{"compound": "beta-Ge₃N₄", "space_group": "P6₃/m, hexagonal", "system": "neutral N monovacancy (V_N) (site 2 of 2), 28-atom host supercell", "method": "PBE", "remark": "doubtful: the moment doesn't fit the electron count, so bands are partly filled on this k-mesh", "theoretical largest eigenvalue gap in the neighborhood of the Fermi level [eV]": 1.219, "theoretical ε(lowest unoccupied) − ε(highest occupied) [eV]": 0.000}